DFT results

According to r²SCAN, Sn at the bcc Mo Σ5 (210)[001] symmetric tilt GB (solute at its minimum-energy site, area per solute 0.89 nm²) has a distance between the tin solute and its closest molybdenum neighbor of 2.88 Å, a Bader charge of the Sn solute of -0.24 e and a Sn solute Voronoi volume of 19.3 Å^3.